Calculated properties

TiNb3O8 in P-3m1 by LDA => density of states within about 0.4 eV of the Fermi level 0.798 states/eV per atom, largest spin moment on one atom 0.000 μB, spin polarisation near the Fermi level 16.77 %
ZrCoGe in Pnma, +2% uniaxial strain along [010], other dimensions held by GGA-PBEsol => density of states within about 0.4 eV of the Fermi level 0.745 states/eV per atom, energy relative to the unstrained cell 5.132 meV/atom, uniaxial stress, positive in tension 5.179 GPa